Benchmark for piemontite (Ca2MnAl2Si3O12(OH))

Density. Calculations give 3.48 g/cm³ with r2SCAN+U. Measurements give 3.4 g/cm³ (piemontite).